DFT results

| Crystal | System | Functional | Remark | Result |
|---|---|---|---|---|
| gas-phase dissociative electron attachment e⁻ + Sn(O)Me2 → Sn(O)Me⁻ + CH3 | - | PBE0-D3(BJ)//ωB97X-D3(BJ) | not checked against measurements | thermochemical threshold E_th(0 K) 0.11 eV |
| bare, unpassivated (110) RuAl | Zn atom (bonded to 2 C, and to 2 Ru of the surface) of intact adsorbed ZnMe2, 1.00 nm⁻² coverage | r2SCAN ΔSCF on r2SCAN+rVV10 geometries | not checked against measurements; at best metastable, as a reacted form is lower | core-level Zn 2p3/2 binding-energy shift (relative to Zn bonded to 2 C in gaseous ZnMe2, after adding the adsorbate-free surface's work function) -2.71 eV; initial-state part of the Zn 2p3/2 shift (relative to Zn bonded to 2 C in gaseous ZnMe2, after adding the adsorbate-free surface's work function) 0.62 eV; final-state (screening) part of the Zn 2p3/2 shift (relative to Zn bonded to 2 C in gaseous ZnMe2, after adding the adsorbate-free surface's work function) -3.33 eV |
| bare (0001)-oriented ruthenium surface | O atom (bonded to 3 Ru of the surface; one of 2 alike) of reacted O2 (split into 2 × O (on Ru)), 0.99 nm⁻² coverage | r2SCAN ΔSCF on r2SCAN+rVV10 geometries | other products may be lower | O 1s core-electron binding energy (CEBE) from E_F on a scale anchored to one measured line 530.15 eV |
| tetragonal (P42/nmc) ZrO2 with Ni on 6.25% of the cation sites and compensating vacancies on 3.12% of the O sites | stress-free, one quasi-random Zr30Ni2O62 cell | r2SCAN+rVV10 | not checked against measurements | pseudocubic short-axis length 5.071 Å; intermediate pseudocubic lattice parameter 5.079 Å; largest pseudocubic lattice parameter 5.163 Å |